Task: estimate the r²SCAN with spin–orbit coupling result for Cs3Ca2CdBr9 in P-3m1.
Answer: spin splitting ΔE$_{VB}$ 0.00 meV, k-linear spin-splitting coefficient of the valence band 0.00 eV Å, spin-splitting energy ΔE (CB) 0.00 meV and spin-splitting strength α in the conduction band 0.00 eV Å

Q: What does r2SCAN give for Cs$_{2}$KAl$_{3}$F$_{12}$ in R$\bar{3}$m, rhombohedral?
A: The electron density-of-states effective mass is 0.50 mₑ, the 300 K effective density of conduction-band states N$_{C}$ is 8.8e+18 cm^-3, the energy difference between the first and second conduction bands is 1.76 eV, the effective mass of holes is 18 mₑ, the density-of-states mass m$_{d}$* for holes is 28 mₑ and the effective density of states in the valence band at 300 K is 3.7e+21 cm^-3.

Q: What does r2SCAN give for BaTa$_{2}$As$_{2}$ in I4/mmm, tetragonal?
A: The ⟨ε$_{2}$^inter⟩ (800–2500 nm) is 9.1.

Task: estimate the r2SCAN result for BiAuO2 in C2/m.
Answer: 46 component of the elastic stiffness tensor in Voigt notation 5.6 GPa

Task: estimate the r²SCAN+rVV10 result for Tl$_{2}$AgBrCl$_{3}$ in Amm2, orthorhombic.
Answer: average volume of thallium atoms by Bader partitioning 29.9 Å3, average volume of silver atoms by Bader partitioning 21.8 Å3, average volume of bromine atoms by Bader partitioning 35.0 Å3 and average volume of chlorine atoms by Bader partitioning 29.6 Å3

Task: estimate the r2SCAN result for CuNi$_{2}$Co$_{3}$S$_{8}$ in R3m, rhombohedral.
Answer: magnetic moment per atom 0.00 μ_B/atom

Task: estimate the r²SCAN+rVV10 shifted to the HSE06 gap result for Y2AtBr2 in C2/m.
Answer: n$_{∞}$ 2.78, ε$_{inf}$ 7.73, refractive index at a wavelength of 589 nm 3.28, birefringence Δn at long wavelengths 0.229, 589 nm birefringence 2.493 and photon energy hν at the 1 per micron onset of direct absorption 1.23 eV

Q: What does r2SCAN give for KNaWO$_{2}$F$_{4}$ in P4/nmm, tetragonal?
A: The average QTAIM charge of K is 0.90 e, the average QTAIM charge of Na is 0.91 e, the average QTAIM charge of W is 3.25 e, the average QTAIM charge of O is -1.09 e and the average QTAIM charge of F is -0.72 e.

Task: estimate the r2SCAN result for ScNiAlN in P4/nmm, tetragonal.
Answer: volume-specific absorption cross-section σ$_{abs}$/V of a small sphere in H₂O (400–700 nm) 20 μm²/μm³ and volume-specific absorption cross-section σ$_{abs}$/V of a small sphere in H₂O (700–1350 nm) 12 μm²/μm³

Task: estimate the r2SCAN result for LaRhAu in Pmma, orthorhombic.
Answer: average volume of lanthanum atoms by Bader partitioning 21.7 Å3, average volume of rhodium atoms by Bader partitioning 21.6 Å3 and average volume of gold atoms by Bader partitioning 27.3 Å3

Q: What does r²SCAN+rVV10 give for C14H8Cl2 in P-1?
A: The nearest-neighbour C–H distance is 1.08 angstrom, the nearest-neighbour C–C distance is 1.37 angstrom and the nearest-neighbour C–Cl distance is 1.74 angstrom.

Q: What does r²SCAN+U give for NaCrW$_{2}$O$_{8}$ in P2/c, monoclinic?
A: The V/N is 11.6 Å³/atom.

Task: estimate the r²SCAN+U result for NdFe3(BO3)4 in R32.
Answer: electron density-of-states effective mass 21 mₑ, 300 K effective density of conduction-band states N$_{C}$ 2.4e+21 cm^-3, energy offset of the next same-spin conduction band 0.00 eV, effective mass of holes 3.3 mₑ, density-of-states mass m$_{d}$* for holes 3.3 mₑ and effective density of states in the valence band at 300 K 1.5e+20 cm^-3

Task: estimate the r2SCAN result for CaMgAu$_{2}$Ga in I$\bar{4}$m2, tetragonal.
Answer: volume-specific absorption cross-section σ$_{abs}$/V of a small sphere in H₂O (400–700 nm) 29 μm²/μm³ and volume-specific absorption cross-section σ$_{abs}$/V of a small sphere in H₂O (700–1350 nm) 3.7 μm²/μm³

Q: What does r2SCAN give for HfNiPtGa in F$\bar{4}$3m, cubic?
A: The formation energy from the elements is -0.73 eV/atom.

Q: What does r²SCAN+rVV10 give for RbLiIrCl$_{6}$ in P312, trigonal?
A: The nearest-neighbour Ir–Cl distance is 2.33 angstrom, the nearest-neighbour Li–Cl distance is 2.51 angstrom and the nearest-neighbour Rb–Cl distance is 3.23 angstrom.

Task: estimate the r2SCAN result for YGaGe in I4$_{1}$md, tetragonal.
Answer: partial DOS of Y 4d states at E$_{F}$ per eV and Y atom 0.35, partial DOS of Ga 4s states at E$_{F}$ per eV and Ga atom 0.087, partial DOS of Ga 4p states at E$_{F}$ per eV and Ga atom 0.11, partial DOS of Ge 4s states at E$_{F}$ per eV and Ge atom 0.075 and partial DOS of Ge 4p states at E$_{F}$ per eV and Ge atom 0.091

Task: estimate the r2SCAN result for RhGeSbO$_{6}$ in P$\bar{3}$1c, trigonal.
Answer: slope of E$_{g}$ versus pressure 19.0 meV/GPa, theoretical band-gap deformation potential dE_g/d ln V -3.95 eV, theoretical derivative of the smallest direct gap with respect to ln V -4.26 eV and bulk modulus 208 GPa

Task: estimate the r²SCAN+rVV10 result for Y8Ga3Te4Se in R-3m.
Answer: V/N 27.2 Å³/atom

Task: estimate the r2SCAN result for Co$_{4}$GaS$_{8}$ in F$\bar{4}$3m, cubic.
Answer: interband ε$_{2}$ at 0.5 eV 14, interband ε$_{2}$ at 0.75 eV 4.3, interband ε$_{2}$ at 1 eV 4.6, interband ε$_{2}$ at 1.25 eV 5.4, interband ε$_{2}$ at 1.5 eV 11 and interband ε$_{2}$ at 2 eV 13

Task: estimate the r2SCAN result for chalcopyrite BeSiAs$_{2}$ in I$\bar{4}$2d, tetragonal.
Answer: 11 component of the elastic stiffness tensor in Voigt notation 147 GPa, 12 component of the elastic stiffness tensor in Voigt notation 51.6 GPa, 13 component of the elastic stiffness tensor in Voigt notation 52.2 GPa, 33 component of the elastic stiffness tensor in Voigt notation 149 GPa, 44 component of the elastic stiffness tensor in Voigt notation 78.0 GPa and 66 component of the elastic stiffness tensor in Voigt notation 77.2 GPa

Q: What does r2SCAN give for LaRu$_{2}$SbN in Cmcm, orthorhombic?
A: The interband ε$_{2}$ at 0.5 eV is 34, the interband ε$_{2}$ at 0.75 eV is 28, the interband ε$_{2}$ at 1 eV is 28, the interband ε$_{2}$ at 1.25 eV is 25, the interband ε$_{2}$ at 1.5 eV is 20 and the interband ε$_{2}$ at 2 eV is 22.

Task: estimate the r²SCAN+U+rVV10 result for InSnVBr$_{6}$ in P312, trigonal.
Answer: formation energy from the elements -0.87 eV/atom

Q: What does r²SCAN shifted to the HSE06 gap give for ZnGaAlSe4 in I-4?
A: The ordinary index n$_{o}$ at 589 nm (E ⊥ c) is 2.64 and the refractive index at 589 nm for light polarized along c is 2.65.